First-principles data

Be on Ga's site next to Be on Ga's site in beta-Ga2O3 in C2/m was studied in HSE06 (remark: the host may rearrange around Be_Ga–Be_Ga(+1)), where its association energy ((Be_Ga-Be_Ga)^{•} formed from Be_Ga^{×} + Be_Ga^{•}, positive if bound) equals 0.41 eV.

Within r²SCAN with HSE06 band edges, an O vacancy (VO) in strontium zirconium oxide in Pnma, No. 62 (Wyckoff site 4c, atomic coordinates 0.48, 0.25, 0.57) (remark: further charges may be stable) is found to have a number of unpaired electrons in the +2 charge state of 0.00, a number of unpaired electrons in the +1 charge state of 1 and a number of unpaired electrons in the 0 charge state of 0.00.

An O interstitial (O_i) in NiAs-type barium monoxide in P63/mmc, No. 194 was studied in HSE06 (remark: further charges may be stable), where its charge-state transition level (-2/0) referenced to the VBM equals 2.11 eV and its charge-state transition level (-2/0) under the CBM equals 1.70 eV.

A Sn dopant on an Y site (SnY) in cubic yttrium(III) oxide in Ia-3, No. 206 (8a position with (x, y, z) = (0, 0, 0)) was studied in r²SCAN with HSE06 band edges, where its PL band width W(300 K) for hole capture by the -1 state equals 0.68 eV.

Within r²SCAN+rVV10, BiSb3Te3 in R-3m, No. 166 is found to have a Sb–Sb nearest-neighbor distance of 2.92 Å, a shortest Sb–Te bond length of 3.01 Å and a shortest Bi–Te bond length of 3.05 Å.

Within r²SCAN+rVV10, the random-alloy phase of Mo(S1−xSex)2 (x = 0.6285) in R3m, No. 160 is found to have an avg. NN spacing (Mo–S) of 2.41 Å and an avg. NN spacing (Mo–Se) of 2.53 Å.

Within r2SCAN, the (110) surface plane of Ca3Ga2Si3O12 garnet (top layer half a plane of O, then Ga2O2, from the bulk band edges) is found to have an electron affinity χ of 2.78 eV.

The (001) surface plane of La3Ti2O7 in I4/mmm, No. 139 (top layer O, then La) was studied in r2SCAN, where its outward displacement of the outermost O atoms relative to the slab centre equals -0.09 Å.

Within r²SCAN+U, the (131) surface of La2NiO3F2 in Cccm (ending in OF over F) is found to have a surface energy of 0.82 J m-2.

The (100) surface of BiSn3Se6 in P21/m (ending in Sn over Se and SnSe) was studied in r²SCAN+rVV10, where its surface energy equals 0.34 J m-2.

Within r²SCAN with HSE06 band edges, a H vacancy (VH) in strontium hydroxide in Pnma, No. 62 (Wyckoff position 4c at (0.41, 0.25, 0.19), growth conditions giving the defect its lowest formation energy) is found to have a ΔHf (EF = E_VBM + Eg/2) of 0.72 eV.

Within r2SCAN, the (001) surface of YbGa2Al2 in I4/mmm (ending in half a plane of Yb over Ga) is found to have a tensile surface stress τ averaged over in-plane directions of 2.2 N/m.

The (0001) surface plane of Sc8C3N in R-3m, No. 166 (top layer 4 Sc, then C3N) was studied in r2SCAN, where its tensile surface stress τ averaged over in-plane directions equals -0.1 N/m.

The random-alloy phase of BeS1−xSex (x = 0.754) in F-43m, No. 216 was studied in HSE06, where its calculated band gap equals 3.55 eV.

The (100) surface plane of Ca2MgSb2 in Cmc21, No. 36 (top layer Ca2MgSb2, then Ca2MgSb2, from the bulk band edges) was studied in r²SCAN+rVV10, where its valence band maximum below the vacuum level equals 4.07 eV.

Within r²SCAN with HSE06 band edges, a Te vacancy (VTe) in BaWTeO5F2 in P21/c, No. 14 (remark: further charges may be stable) is found to have a ZPL (e⁻ capture at q = -3) of 1.68 eV, a lattice relaxation energy for electron capture by the -3 charge state of 1.06 eV, a mean phonon energy of the q → q − 1 electron-capture transition with q = -3 of 52 meV, a HR factor S, lower limit (e⁻ capture, charge state -3) of 20.3 and a classical nonradiative multiphonon (NMP) barrier for electron capture in charge state -3 of 0.09 eV.

Within r²SCAN+rVV10, a random alloy of Mg0.111Zn0.889Te in F-43m is found to have an enthalpy of mixing of 7.0 meV/atom, a regular solution parameter Ω of 0.141 eV per shared site, a crystal density of 5.46 g/cm³ and a relative volume of mixing ΔV_mix/V_Vegard of 0.0 %.

lead uranate in Pbcm, No. 57 was studied in r²SCAN with HSE06 band edges (remark: only lower bounds), where its p-type pinning energy E_pin(p) − E_VBM equals 0.80 eV and its n-type doping limit below the CBM equals 0.50 eV.

The (101) surface plane of HoTi2Ga4 in I4/mmm, No. 139 (top layer 2 Ga, then Ti) was studied in r2SCAN, where its work function φ equals 4.48 eV.

Within HSE06, interstitial Mg (Mg_i) in m-hafnium dioxide (remark: further charges may be stable) is found to have a zero-phonon transition energy for hole capture by the q = +1 defect of 5.12 eV, a relaxation energy E_rel (hole capture, initial charge +1) of 0.93 eV, a photoluminescence peak energy for radiative recombination of a valence-band hole with the defect in charge state +1 of 4.18 eV and a PL band width W(300 K) for hole capture by the +1 state of 0.63 eV.

Interstitial H in rock-salt LaP in Fm-3m (in the growth that favours it most) was studied in r²SCAN+rVV10 with HSE06 band edges, where its ΔHf (EF = E_VBM + Eg/2) equals 0.61 eV.

Within r2SCAN, the (103) surface plane of kesterite Cu2BeSnSe4 (top layer Sn, then Se) is found to have a work function φ of 4.93 eV.

The (100) surface plane of melilite-type Ba2ZnGe2OS6 (top layer S, then Ba, from the bulk band edges) was studied in r2SCAN, where its valence band maximum below the vacuum level equals 6.35 eV.

Within HSE06, the (001) surface plane of Mg7NiO8 in P4/mmm, No. 123 (top layer Mg2O2, then Mg2O2 and Mg2O2, from the bulk band edges) is found to have an electron affinity χ of 0.33 eV.